Computed values

A15 GaMo₃ by TPSS => mean density of states in a window of roughly ±0.4 eV centred on E_F 0.431 states/eV per atom
CGeSiSn in Pm by r2SCAN => mean density of states in a window of roughly ±0.4 eV centred on E_F 0.080 states/eV per atom
ordered InSb₀.₇₅As₀.₂₅ in I-42m by RPBE+D3 => mean density of states in a window of roughly ±0.4 eV centred on E_F 0.447 states/eV per atom
ordered Hf₀.₅Zr₁.₅Au₃In₃ in Fmm2 by PBE => mean density of states in a window of roughly ±0.4 eV centred on E_F 0.639 states/eV per atom